{"formula": "Ca4Mg3CoS8", "sg": "Fmm2", "xc": "DFT-r2SCAN", "remark": "doubtful: the reference from which the result counts may be unsound", "energy of mixing from CaMgS2 and CaCoS2 in the Pmmn structure [meV/atom]": 6.073}